{"compound": "aqueous [Co(C2O4)2(H2O)2]⁻", "system": "octahedral, singlet, ligand bound by 4 carboxyl O; ligand, in any protonation state: oxalate", "method": "B3LYP-D4/C-PCM with no outer waters", "highest harmonic wavenumber [cm-1]": 3786}